Calculations on cubic U3NaCs4O12 (Im-3m, no. 229) with r2SCAN yield a L* value of 45, a CIE a* of -2, a b* value of -8 and a C* value in CIELAB color space of 8.

With r2SCAN, we obtain for tetragonal ZnPd2Hf (I4/mmm, no. 139) a L* value of 77, a CIE a* of 0.00, a b* value of 2 and a C* value in CIELAB color space of 2.

With r2SCAN+rVV10, we obtain for BaAgSb2 (P4/nmm) a L* value of 61, a CIE a* of 22, a b* value of 0.00 and a C* value in CIELAB color space of 22.

With r2SCAN, we obtain for orthorhombic Pd2Ca3P3 (Cmcm, no. 63) a L* value of 65, a CIE a* of 0.00, a b* value of -2 and a C* value in CIELAB color space of 2.

Calculations on trigonal CuNi2 (P-3m1, no. 164) with r2SCAN yield a L* value of 85, a CIE a* of 0.00, a b* value of 5 and a C* value in CIELAB color space of 5.

Calculations on orthorhombic Ga9Pt2Ho3 (Immm, no. 71) with r2SCAN yield a L* value of 80, a CIE a* of 1, a b* value of 0.00 and a C* value in CIELAB color space of 1.

Calculations on tetragonal Pt5PdAs (P4/mmm, no. 123) with r2SCAN yield a L* value of 83, a CIE a* of -1, a b* value of 4 and a C* value in CIELAB color space of 4.

Calculations on cubic Zn6PdCa12 (Im-3, no. 204) with r2SCAN yield a L* value of 86, a CIE a* of 2, a b* value of 4 and a C* value in CIELAB color space of 4.

Calculations on tetragonal Ag2RhY (P4/mmm, no. 123) with r2SCAN yield a L* value of 81, a CIE a* of 1, a b* value of 3 and a C* value in CIELAB color space of 3.

With r2SCAN, we obtain for hexagonal Fe3CrZr2 (P63/mmc, no. 194) a L* value of 81, a CIE a* of 1, a b* value of 1 and a C* value in CIELAB color space of 1.

With r2SCAN, we obtain for monoclinic Ge3Se2S (C2/m, no. 12) a L* value of 87, a CIE a* of -4, a b* value of -2 and a C* value in CIELAB color space of 5.

With r2SCAN, we obtain for BaCaPt2Ga4 (Amm2) a L* value of 78, a CIE a* of 3, a b* value of 8 and a C* value in CIELAB color space of 8.

With r2SCAN, we obtain for La2Ag4Al5 (Immm) a L* value of 80, a CIE a* of 0.00, a b* value of -1 and a C* value in CIELAB color space of 1.

With r2SCAN, we obtain for tetragonal PdFe2V (P4/mmm, no. 123) a L* value of 83, a CIE a* of 1, a b* value of -5 and a C* value in CIELAB color space of 5.

With r2SCAN, we obtain for antifluorite diberyllium boride a L* value of 98, a CIE a* of 0.00, a b* value of 0.00 and a C* value in CIELAB color space of 0.00.

With r2SCAN, we obtain for Sr3Pd4Ga4 (I-43m) a L* value of 74, a CIE a* of 18, a b* value of -1 and a C* value in CIELAB color space of 18.

With r2SCAN, we obtain for tetragonal PtRhSc2 (P4/mmm, no. 123) a L* value of 75, a CIE a* of 8, a b* value of 30 and a C* value in CIELAB color space of 31.

Calculations on cubic Ag2ZrMg (Fm-3m, no. 225) with r2SCAN yield a L* value of 76, a CIE a* of 0.00, a b* value of 9 and a C* value in CIELAB color space of 9.

Calculations on monoclinic Pt2Ba3Sb4 (C2/m, no. 12) with r2SCAN+rVV10 yield a L* value of 70, a CIE a* of 0.00, a b* value of 0.00 and a C* value in CIELAB color space of 1.

With r2SCAN, we obtain for tetragonal Zn8Ni4La (I4/mmm, no. 139) a L* value of 80, a CIE a* of 1, a b* value of 1 and a C* value in CIELAB color space of 1.

With r2SCAN, we obtain for cubic AuAgScY (F-43m, no. 216) a L* value of 73, a CIE a* of 2, a b* value of 34 and a C* value in CIELAB color space of 34.

Calculations on Ti4C2BiS (P-6m2) with r2SCAN yield a L* value of 76, a CIE a* of -1, a b* value of 9 and a C* value in CIELAB color space of 9.

With r2SCAN, we obtain for GdMg3 (Fm-3m) a L* value of 82, a CIE a* of -2, a b* value of 7 and a C* value in CIELAB color space of 7.

With r2SCAN, we obtain for monoclinic Ni3Mg9La (C2/m, no. 12) a L* value of 84, a CIE a* of -3, a b* value of 2 and a C* value in CIELAB color space of 4.

Calculations on Sc6Ru5Cu (Immm) with r2SCAN yield a L* value of 72, a CIE a* of 1, a b* value of 5 and a C* value in CIELAB color space of 5.

Calculations on tetragonal AuRh2Ru (P4/mmm, no. 123) with r2SCAN yield a L* value of 90, a CIE a* of -1, a b* value of 3 and a C* value in CIELAB color space of 3.

With r2SCAN+rVV10, we obtain for orthorhombic LaSiBi (Cmcm, no. 63) a L* value of 73, a CIE a* of 1, a b* value of -3 and a C* value in CIELAB color space of 3.

Calculations on trigonal Zn2Ti4CN (P-3m1, no. 164) with r2SCAN yield a L* value of 73, a CIE a* of 1, a b* value of -4 and a C* value in CIELAB color space of 4.

Calculations on orthorhombic Al3Au8Cu2 (Cmmm, no. 65) with r2SCAN yield a L* value of 90, a CIE a* of 2, a b* value of 6 and a C* value in CIELAB color space of 7.

With r2SCAN, we obtain for rhombohedral TiScAs2 (R-3m, no. 166) a L* value of 70, a CIE a* of 1, a b* value of -2 and a C* value in CIELAB color space of 2.

With r2SCAN, we obtain for orthorhombic Ag3Ca (Pmmn, no. 59) a L* value of 92, a CIE a* of -1, a b* value of 6 and a C* value in CIELAB color space of 6.

Calculations on monoclinic Zn2AgSr2 (C2/m, no. 12) with r2SCAN yield a L* value of 86, a CIE a* of -1, a b* value of 4 and a C* value in CIELAB color space of 4.